Within r²SCAN+rVV10, the 197Au Mössbauer spectrum of NaAuI6 in P-1 is found to have a quadrupole splitting (Au) of 1.09 mm/s, a field gradient Vzz (Au) of 10.1 ×10²¹ V/m² and a field gradient's asymmetry (Au) of 0.36.